According to rVV10, intermetallic LaPd [Pnma] has an average volume per atom of 26 Å^3/atom.
At the r2SCAN+D3(BJ) level, C$_2$H$_3$N [P2$_1$/c] (under an applied pressure of 3 GPa) shows a lowest zone-centre optic mode frequency (negative when imaginary) of 95.32 1/cm.
At the MACE-MPA-0 (machine-learned potential) level, magnesium tin zinc oxide (MgSnZn$_2$O$_4$) [Pmm2] shows a lowest zone-centre optic mode frequency (negative when imaginary) of 88.89 1/cm.
According to GGA-PBEsol, tantalum niobium sulfide (TaNbS$_5$) [Immm] has a formation energy of -0.6 eV atom⁻¹.
At the OFR2 level, iron iridium cobalt germanide (Fe$_4$IrCoGe$_2$) [P$\bar{4}$m2] shows a computed bandgap of 0.0 eV.
According to r²SCAN, intermetallic PdAg [Fd$\bar{3}$m] has a lattice constant a of 7.992 Å, a ρ$_{calc}$ of 11.15 g/cm^3 and a mean NN distance of 2.826 Å.
According to GGA-PBEsol, F$_6$GeLiRb [P312] has a B$_0$ of 30 GPa.
According to r2SCAN+D3(BJ), CSe$_2$ [R$\bar{3}$c] (under an applied pressure of 1 GPa) has an average volume per atom of 26 Å^3/atom.